First-principles data

Calculations on Hf2Co3Ir (R-3m) with DFT-r2SCAN yield an ω_p of 2.73 eV, a Fermi velocity v_F (rms) of 2.71 ×10⁵ m/s, a product of resistivity and mean free path of 20.6 ×10⁻¹⁶ Ω m², a minimum plasma energy ħω_p of 2.42 eV, an ω_p,max of 2.87 eV and a best-axis ρλ of 19.6 ×10⁻¹⁶ Ω m².
Calculations on ZnCu4Y2Si3 (P-4m2) with DFT-r2SCAN yield an ω_p of 5.09 eV, a Fermi velocity v_F (rms) of 7.15 ×10⁵ m/s, a product of resistivity and mean free path of 14.6 ×10⁻¹⁶ Ω m², a minimum plasma energy ħω_p of 4.64 eV, an ω_p,max of 5.31 eV and a best-axis ρλ of 13.1 ×10⁻¹⁶ Ω m².
Calculations on RhMg2Ca8 (C2/m) with DFT-r2SCAN yield an ω_p of 2.92 eV, a Fermi velocity v_F (rms) of 3.60 ×10⁵ m/s, a product of resistivity and mean free path of 22.4 ×10⁻¹⁶ Ω m², a minimum plasma energy ħω_p of 2.67 eV, an ω_p,max of 3.22 eV and a best-axis ρλ of 18.1 ×10⁻¹⁶ Ω m².
With r²SCAN+rVV10, we obtain for AuGaTe3 (P-1) an ω_p of 0.37 eV, a Fermi velocity v_F (rms) of 2.29 ×10⁵ m/s, a product of resistivity and mean free path of 941 ×10⁻¹⁶ Ω m², a minimum plasma energy ħω_p of 0.14 eV, an ω_p,max of 0.52 eV and a best-axis ρλ of 518 ×10⁻¹⁶ Ω m².